Computed values

- Zn2Mg2Ba (space group Cmmm): r²SCAN lowest zone-center optical phonon frequency (negative if imaginary) 55.35 cm^-1
- GaZn2Sc3 (space group P4/mmm): GGA-PBEsol elastic tensor component C33 110.9 GPa, elastic tensor component C44 79.14 GPa, direction-averaged Drude plasma frequency 3.453 eV, ω_p (basal plane) 3.540 eV, ħω_p,c 3.272 eV, direction-averaged ρλ 14.78 10⁻¹⁶ Ω m²
- TaTiVN3 (space group P-6): optB88-vdW (remark: doubtful: it includes the strain energy of another functional's geometry) ΔH_f -1.34 eV atom⁻¹
- Ni3CoLa4Ca2 (space group Cm): HSE12s calculated E_gap 0.00 eV
- Hf2Sn (space group Cmmm), +2% biaxial strain in the (100) plane: r2SCAN-L calculated E_gap 0.00 eV
- PtSn2Zr2S10 (space group P-3m1): r2SCAN+D3(BJ) (remark: without LO-TO splitting) top zone-centre optical mode 368 cm^-1
- In4AuNi (space group P4/mmm): HSE electronic density of states near the Fermi level (within about 0.2 eV) 0.303 states/eV per atom, arithmetic mean of the Voigt and Reuss shear moduli 35.34 GPa, Hill Young's modulus E_H 92.60 GPa, elastic tensor component C11 125.2 GPa, elastic tensor component C12 57.39 GPa, elastic tensor component C13 61.92 GPa
- AgHSe (space group Aem2): rVV10 (remark: without LO-TO splitting) top zone-centre optical mode 2228 cm^-1
- CuAg3 (space group P4/mmm): GGA-PBEsol basal-plane resistivity due to electron-phonon scattering at 300 K 2.177 micro-ohm cm, c-axis resistivity due to electron-phonon scattering at 300 K 2.253 micro-ohm cm, dimensionless electron–phonon coupling λ_el-ph 0.144, mean free path l_e of conduction electrons at 300 K 40.08 nm
- GaCuSr2 (space group R3m): r²SCAN c-axis resistivity–mean free path product 29.23 10⁻¹⁶ Ω m²
- hexagonal potassium antimonide: GGA-PBEsol ρ 2.377 g/cc, ⟨d_NN⟩ 3.505 Å, unit-cell edge length a 6.012 Å, unit-cell parameter c 10.67 Å, average first-shell bond length around the K site 3.817 Å; vs experimental value: density = 2.35 g/cm³ (hexagonal, calculated from crystal structure), a = 6.037, c = 10.717 Å (Na3As type)
- AlGa3N3As (space group P3m1): GGA-PBEsol volume 13.5 Å^3/atom